Simulation summary

Ta$_{4}$TlTe$_{2}$ (I4/mmm, no. 139); r²SCAN; density 11.89 g/cc; energy above the lowest-energy combination of other phases 80 meV/atom; crystal binding energy relative to isolated atoms 5.67 eV atom⁻¹; DOS at E$_{F}$ 0.71 per eV per atom
Hf2Ta2AlC3 (P63/mmc); r²SCAN; density 12.07 g/cc; crystal binding energy relative to isolated atoms 7.73 eV atom⁻¹; DOS at E$_{F}$ 0.301 per eV per atom
ordered Ta$_{0.5}$Nb$_{0.5}$Si$_{2}$ (P6$_{2}$22, no. 180); r²SCAN+rVV10; density 7.42 g/cc; energy above the lowest-energy combination of other phases 0 meV/atom; crystal binding energy relative to isolated atoms 6.25 eV atom⁻¹; DOS at E$_{F}$ 0.32 per eV per atom
SiO2 (C2); r²SCAN+rVV10; density 2.27 g/cc; energy above the lowest-energy combination of other phases 25 meV/atom; crystal binding energy relative to isolated atoms 6.53 eV atom⁻¹ [observed: SiO2 (cristobalite): cohesive energy 1845 kJ/mol, or 6.3739 eV per atom; SiO2 (phase not stated): density 2.66 g/cm³ (specific gravity)]
Y2O2S (Immm); r²SCAN; density 4.15 g/cc; energy above the lowest-energy combination of other phases 79 meV/atom; crystal binding energy relative to isolated atoms 6.81 eV atom⁻¹ [observed: Y2O2S (hexagonal, P-3m1): density 4.9 g/cm³]
WC (tungsten carbide) (Fm-3m, no. 225); r²SCAN; density 15.65 g/cc; crystal binding energy relative to isolated atoms 7.48 eV atom⁻¹; DOS at E$_{F}$ 0.498 per eV per atom [observed: WC (P-6m2): cohesive energy 376 kcal/mol, or 8.15 eV per atom; WC (hexagonal, P-6m2): density 15630 kg/m³]
Ni9Sb8 (P-6m2); r²SCAN; density 8.82 g/cc; energy above the lowest-energy combination of other phases 29 meV/atom; crystal binding energy relative to isolated atoms 3.87 eV atom⁻¹; DOS at E$_{F}$ 0.43 per eV per atom
orthorhombic Ni$_{4}$Nb$_{2}$O$_{9}$ (Pbcn, no. 60); r²SCAN+U; density 5.90 g/cc; energy above the lowest-energy combination of other phases 12 meV/atom
tetragonal CsTa25Te6Se4 (P4); r²SCAN+rVV10; density 11.24 g/cc; energy above the lowest-energy combination of other phases 40 meV/atom; crystal binding energy relative to isolated atoms 6.85 eV atom⁻¹; DOS at E$_{F}$ 0.61 per eV per atom
ScNi$_{3}$B$_{2}$ (P6/mmm, no. 191); r²SCAN; density 6.52 g/cc; energy above the lowest-energy combination of other phases 52 meV/atom; crystal binding energy relative to isolated atoms 5.57 eV atom⁻¹; DOS at E$_{F}$ 0.61 per eV per atom
AgHgVO$_{4}$ (P2$_{1}$/c, no. 14); r²SCAN; density 6.91 g/cc; energy above the lowest-energy combination of other phases 8 meV/atom; crystal binding energy relative to isolated atoms 4.21 eV atom⁻¹
NaBi3O3SICl (P21/m); r²SCAN+rVV10; density 7.12 g/cc; energy above the lowest-energy combination of other phases 21 meV/atom; crystal binding energy relative to isolated atoms 3.61 eV atom⁻¹
Hf$_{2}$Zr$_{2}$WC$_{5}$ (C2/m, no. 12); r²SCAN; density 10.71 g/cc; energy above the lowest-energy combination of other phases 59 meV/atom; crystal binding energy relative to isolated atoms 7.83 eV atom⁻¹; DOS at E$_{F}$ 0.28 per eV per atom
TaTe$_{4}$S$_{2}$ (P1, no. 1); r²SCAN+rVV10; density 5.98 g/cc; energy above the lowest-energy combination of other phases 21 meV/atom; crystal binding energy relative to isolated atoms 4.00 eV atom⁻¹; DOS at E$_{F}$ 0.27 per eV per atom
RbCa$_{23}$BiZr$_{3}$O$_{32}$ (Cm, no. 8); r²SCAN0; density 3.80 g/cc; energy above the lowest-energy combination of other phases 30 meV/atom
bcc tantalum metal; r²SCAN+rVV10; density 16.80 g/cc; crystal binding energy relative to isolated atoms 8.34 eV atom⁻¹; DOS at E$_{F}$ 1.211 per eV per atom [observed: density 16600 kg/m³ (at STP), cohesive energy 185 kcal/mol (heat of atomization)]
LaNi$_{7}$Pt$_{24}$ (Pm-3m, no. 221); r²SCAN; density 18.13 g/cc; energy above the lowest-energy combination of other phases 104 meV/atom; crystal binding energy relative to isolated atoms 5.54 eV atom⁻¹; DOS at E$_{F}$ 0.99 per eV per atom
Ca$_{3}$Be$_{2}$As$_{2}$S$_{2}$ (R-3m, no. 166); r²SCAN+rVV10; density 3.28 g/cc; energy above the lowest-energy combination of other phases 8 meV/atom; crystal binding energy relative to isolated atoms 4.49 eV atom⁻¹
Cs$_{2}$Nb$_{3}$F$_{9}$ (C2/m, no. 12); r²SCAN+rVV10; density 4.54 g/cc; energy above the lowest-energy combination of other phases -5 meV/atom; crystal binding energy relative to isolated atoms 5.19 eV atom⁻¹
WNi6Sn (Pmm2); r²SCAN; density 11.30 g/cc; energy above the lowest-energy combination of other phases 51 meV/atom; crystal binding energy relative to isolated atoms 4.95 eV atom⁻¹; DOS at E$_{F}$ 0.77 per eV per atom
Sr$_{3}$(BO$_{3}$)$_{2}$ (strontium orthoborate) (R-3c, no. 167); r²SCAN; density 4.26 g/cc; energy above the lowest-energy combination of other phases -80 meV/atom; crystal binding energy relative to isolated atoms 6.24 eV atom⁻¹
RuB$_{2}$ (ruthenium diboride) (R-3m, no. 166); r²SCAN; density 7.65 g/cc; energy above the lowest-energy combination of other phases 37 meV/atom; crystal binding energy relative to isolated atoms 6.50 eV atom⁻¹; DOS at E$_{F}$ 0.42 per eV per atom [observed: RuB2 (Pmmn): density 7.567 g/cm³ (X-ray)]
Pt3Bi5Se (P31m); r²SCAN+D4; density 12.44 g/cc; energy above the lowest-energy combination of other phases 51 meV/atom; DOS at E$_{F}$ 0.42 per eV per atom
BeInSiN$_{3}$ (Cc, no. 9); r²SCAN; density 5.23 g/cc; energy above the lowest-energy combination of other phases 62 meV/atom; crystal binding energy relative to isolated atoms 5.10 eV atom⁻¹
Ag$_{2}$ZnF$_{4}$ (Fd-3m, no. 227); r²SCAN; density 5.59 g/cc; crystal binding energy relative to isolated atoms 3.24 eV atom⁻¹
Si2O(PO4)2 (P1); r²SCAN+rVV10; density 2.68 g/cc; energy above the lowest-energy combination of other phases 7 meV/atom; crystal binding energy relative to isolated atoms 5.93 eV atom⁻¹
CaAl$_{4}$O$_{7}$ (CA2) (C2/c, no. 15); r²SCAN; density 2.90 g/cc; energy above the lowest-energy combination of other phases 3 meV/atom; crystal binding energy relative to isolated atoms 6.34 eV atom⁻¹ [observed: density 2.92 g/cm³ (monoclinic)]
ordered Mg$_{0.75}$Hg$_{0.25}$Se (P-43m, no. 215); r²SCAN+rVV10; density 4.58 g/cc; energy above the lowest-energy combination of other phases 31 meV/atom; crystal binding energy relative to isolated atoms 3.26 eV atom⁻¹
Ta$_{4}$MoC$_{5}$ (P6$_{3}$/mmc, no. 194); r²SCAN; density 13.36 g/cc; energy above the lowest-energy combination of other phases 45 meV/atom; crystal binding energy relative to isolated atoms 8.09 eV atom⁻¹; DOS at E$_{F}$ 0.27 per eV per atom
Ni$_{3}$Sn$_{2}$Ir$_{4}$Te$_{6}$ (P-3m1, no. 164); r²SCAN+rVV10; density 10.77 g/cc; energy above the lowest-energy combination of other phases 110 meV/atom; crystal binding energy relative to isolated atoms 4.66 eV atom⁻¹; DOS at E$_{F}$ 0.60 per eV per atom
In$_{2}$SeS$_{2}$ (R3m, no. 160); r²SCAN; density 4.75 g/cc; energy above the lowest-energy combination of other phases 20 meV/atom; crystal binding energy relative to isolated atoms 3.37 eV atom⁻¹
Ga$_{3}$Mo$_{6}$N$_{4}$ (P-6m2, no. 187); r²SCAN; density 8.79 g/cc; energy above the lowest-energy combination of other phases 115 meV/atom; crystal binding energy relative to isolated atoms 5.05 eV atom⁻¹; DOS at E$_{F}$ 0.61 per eV per atom